SrGaGe (strontium gallium germanide) (P63/mmc)
functional: r2SCAN
CIELAB lightness L*: 71
redness (a*): 0.00
CIELAB yellow-blue coordinate b*: -1
C* value in CIELAB color space: 1

intermetallic Ag2ZnGa3 (Pmm2)
functional: r2SCAN
CIELAB lightness L*: 93
redness (a*): 0.00
CIELAB yellow-blue coordinate b*: 1
C* value in CIELAB color space: 1

intermetallic La3Pt8Au (R3m)
functional: r2SCAN
CIELAB lightness L*: 77
redness (a*): -1
CIELAB yellow-blue coordinate b*: -2
C* value in CIELAB color space: 2

intermetallic Ni4CuGa3 (P4/mmm)
functional: r2SCAN
CIELAB lightness L*: 76
redness (a*): 3
CIELAB yellow-blue coordinate b*: 3
C* value in CIELAB color space: 4

Sc7Rh2Se2 (scandium rhodium selenide) (Imm2)
functional: r2SCAN
CIELAB lightness L*: 70
redness (a*): 5
CIELAB yellow-blue coordinate b*: 7
C* value in CIELAB color space: 8

intermetallic V2CrRu (P4/mmm)
functional: r2SCAN
CIELAB lightness L*: 83
redness (a*): -2
CIELAB yellow-blue coordinate b*: 1
C* value in CIELAB color space: 2

intermetallic Zr4Ru5Al (P4/mmm)
functional: r2SCAN
CIELAB lightness L*: 76
redness (a*): 0.00
CIELAB yellow-blue coordinate b*: -1
C* value in CIELAB color space: 1

Ca2NiCuAs2 (calcium nickel copper arsenide) (P-6m2)
functional: r2SCAN
CIELAB lightness L*: 64
redness (a*): 1
CIELAB yellow-blue coordinate b*: -3
C* value in CIELAB color space: 3

ScTaRu (I4/mmm)
functional: r2SCAN
CIELAB lightness L*: 77
redness (a*): 1
CIELAB yellow-blue coordinate b*: -2
C* value in CIELAB color space: 2

CaLa2Zn9 (R-3m)
functional: r2SCAN
CIELAB lightness L*: 84
redness (a*): 0.00
CIELAB yellow-blue coordinate b*: -1
C* value in CIELAB color space: 1

Ti4InGaC2 (titanium indium gallium carbide) (P-6m2)
functional: r2SCAN
CIELAB lightness L*: 77
redness (a*): -2
CIELAB yellow-blue coordinate b*: 6
C* value in CIELAB color space: 6

Ca3ZnIn3Ge2 (calcium zinc indium germanide) (P-62m)
functional: r2SCAN
CIELAB lightness L*: 83
redness (a*): -1
CIELAB yellow-blue coordinate b*: 2
C* value in CIELAB color space: 2

Nb2RuB2 (niobium ruthenium boride) (Immm)
functional: r2SCAN
CIELAB lightness L*: 78
redness (a*): 1
CIELAB yellow-blue coordinate b*: 0.00
C* value in CIELAB color space: 1

intermetallic TiCoIrAl (F-43m)
functional: r2SCAN
CIELAB lightness L*: 73
redness (a*): -1
CIELAB yellow-blue coordinate b*: -7
C* value in CIELAB color space: 7

intermetallic Ba2Rh2Sn (C2/c)
functional: r2SCAN
CIELAB lightness L*: 76
redness (a*): 1
CIELAB yellow-blue coordinate b*: 5
C* value in CIELAB color space: 5

intermetallic TiV3W4 (Pmmm)
functional: r2SCAN
CIELAB lightness L*: 79
redness (a*): 0.00
CIELAB yellow-blue coordinate b*: 2
C* value in CIELAB color space: 2

intermetallic Ta2W3Mo2 (C2/m)
functional: r2SCAN
CIELAB lightness L*: 79
redness (a*): 2
CIELAB yellow-blue coordinate b*: 2
C* value in CIELAB color space: 3

intermetallic RhGaSn3 (C2/m)
functional: r2SCAN
CIELAB lightness L*: 85
redness (a*): -2
CIELAB yellow-blue coordinate b*: 1
C* value in CIELAB color space: 2

intermetallic Pd6InGa (P4/mmm)
functional: r2SCAN
CIELAB lightness L*: 85
redness (a*): -2
CIELAB yellow-blue coordinate b*: 6
C* value in CIELAB color space: 6

L12 Cu3Ag (Pm-3m)
functional: r2SCAN
CIELAB lightness L*: 85
redness (a*): 2
CIELAB yellow-blue coordinate b*: 9
C* value in CIELAB color space: 10

intermetallic Ga5Sn4 (I4/mmm)
functional: r2SCAN
CIELAB lightness L*: 95
redness (a*): 0.00
CIELAB yellow-blue coordinate b*: -1
C* value in CIELAB color space: 1

intermetallic Li7Sn3 (P21/m)
functional: r2SCAN
CIELAB lightness L*: 72
redness (a*): 1
CIELAB yellow-blue coordinate b*: -2
C* value in CIELAB color space: 2

intermetallic La2Pt4AuGa3 (P-4m2)
functional: r2SCAN
CIELAB lightness L*: 75
redness (a*): 3
CIELAB yellow-blue coordinate b*: 7
C* value in CIELAB color space: 7

Ca3Cu4Si4 (calcium copper silicide) (Immm)
functional: r2SCAN
CIELAB lightness L*: 75
redness (a*): 2
CIELAB yellow-blue coordinate b*: 5
C* value in CIELAB color space: 6